First-principles data

According to DFT-r2SCAN, a free-standing [110] NW (diameter 1 nm) of cobalt monosilicide (space group P213) (46 atoms per repeat, as Co23Si23) (remark: magnetic here, unlike the bulk, perhaps spuriously) has a largest atomic magnetic moment of 1.44 μB, a lowest atomic magnetic moment (negative if opposed to the largest) of -0.07 μB and a net sum of the atomic magnetic moments (per 46-atom cell) of 14.97 μB.

At the RPBE on rescaled PBEsol geometries level, a free-standing 1.39 nm thick (0001) film of Co (space group P63/mmc) (7 atomic layers) shows a largest atomic magnetic moment of 1.76 μB, a lowest atomic magnetic moment (negative if opposed to the largest) of 1.66 μB and a net sum of the atomic magnetic moments (per 7-atom cell) of 11.88 μB.

According to DFT-r2SCAN, cleavage along the (100) plane of ruthenium monoaluminide (space group Pm-3m) (cut between atomic planes 1.49 Å apart, with Ru outermost on one side and Al on the other) (remark: r2SCAN probably overstates the clean faces' magnetism) has a largest atomic magnetic moment (at a rigid opening of 2.6 Å) of 1.21 μB, a largest atomic magnetic moment (at a rigid opening of 3.6 Å) of 1.19 μB and a largest atomic magnetic moment (rigidly separated, far apart) of 1.15 μB.

According to RPBE on rescaled PBEsol geometries, a free-standing [110] NW (diameter 0.85 nm) of cobalt monoaluminide (space group Pm-3m) (20 atoms per repeat, as Al10Co10) has a largest atomic magnetic moment of 1.39 μB, a lowest atomic magnetic moment (negative if opposed to the largest) of -1.19 μB and a net sum of the atomic magnetic moments (per 20-atom cell) of 1.40 μB.

According to RPBE on rescaled r2SCAN geometries, a free-standing 1.32 nm thick (111) film of Rh (space group Fm-3m) (6 atomic layers) (remark: functionals differ widely on its moments) has a largest atomic magnetic moment of 0.00 μB.

According to DFT-r2SCAN, an isolated 0.19 nm thick (100) slab of iridium (space group Fm-3m) (1 atomic layer) (remark: the relaxation wasn't fully converged; magnetic here, unlike the bulk, perhaps spuriously; functionals differ widely on its moments) has a largest atomic magnetic moment of 1.71 μB and a net sum of the atomic magnetic moments (per 1-atom cell) of 1.71 μB.

According to RPBE on rescaled r2SCAN geometries, a free-standing [10-10] NW (diameter 1.16 nm) of osmium (space group P63/mmc) (36 atoms per repeat) (remark: functionals differ widely on its moments) has a largest atomic magnetic moment of 0.24 μB, a lowest atomic magnetic moment (negative if opposed to the largest) of 0.00 μB and a net sum of the atomic magnetic moments (per 36-atom cell) of 1.78 μB.